Simulation summary

r²SCAN+rVV10 predicts that nitrogen-substituted Hf0.5Zr0.5O2 in the antipolar orthorhombic Pbca structure (9.38% of anion sites substituted, compensating vacancies on 4.69% of oxygen sites) (fully relaxed, single Hf16Zr16O55N6 SQS) has an ECN(N) of 3.8 and a mean bond distance of N to its bonded neighbours of 2.161 Å.

r²SCAN+rVV10 predicts that cubic rocksalt (B1) AlN with magnesium and hafnium substituting 12.5% and 12.5% of the cations, respectively (fully relaxed, single Al36Mg6Hf6N48 SQS) has an ECN(N) of 5.8 and a mean bond distance of N to its bonded neighbours of 2.068 Å.

r²SCAN+rVV10 predicts that La-substituted wurtzite Al0.67Sc0.33N (8.33% cation-site substitution) ((0001) film, biaxial strain ε = -1%, one quasi-random cation arrangement in an Al28Sc16La4N48 cell) has an ECN(N) of 3.6 and a mean bond distance of N to its bonded neighbours of 1.963 Å.

r²SCAN+rVV10 gives layered hexagonal (held flat) AlN with Ca on 8.33% of the cation sites and Si on 8.33% of the cation sites (clamped to the wurtzite phase's (0001) plane at 0% biaxial strain, one quasi-random Al40Ca4Si4N48 cell) an ECN(N) of 3.3 and a mean bond distance of N to its bonded neighbours of 1.823 Å.

r²SCAN+rVV10 gives Mg-Zr co-doped wurtzite GaN with 25% Mg and 25% Zr on the cation sites (fully relaxed, single Ga24Mg12Zr12N48 SQS) an ECN(N) of 3.9 and a mean bond distance of N to its bonded neighbours of 2.012 Å.

r²SCAN+rVV10 predicts that Ga-Lu co-doped wurtzite AlN with 16.7% Ga and 16.7% Lu on the cation sites (fully relaxed, single Al32Ga8Lu8N48 SQS) has an ECN(N) of 3.8 and a mean bond distance of N to its bonded neighbours of 1.933 Å.

r²SCAN+rVV10 gives wurtzite AlN with Mg on 8.33% of the cation sites and Zr on 8.33% of the cation sites ((0001) film at -1% biaxial strain, one quasi-random Al40Mg4Zr4N48 cell) an ECN(N) of 3.9 and a mean bond distance of N to its bonded neighbours of 1.906 Å.

r²SCAN+rVV10 gives wurtzite AlN with Ca on 4.17% of the cation sites and V on 2.08% of the cation sites (stress-free, one quasi-random Al45Ca2VN48 cell) an ECN(N) of 3.9 and a mean bond distance of N to its bonded neighbours of 1.893 Å.